Computed values

CaTiGeO5 in C2/c, Ga(Ge), sublattice concentration 1/4; HSE06; theoretical widest gap in the density of states around EF: 3.419 eV; theoretical energy gap between occupied and unoccupied states: 0.081 eV; M_tot per cell: 1 Bohr magnetons; maximum site-projected spin moment: 0.337 Bohr magnetons
Ba3CuIn in C2/m; PET-OMAD-S (machine-learned potential); volume: 39.4 Å3/atom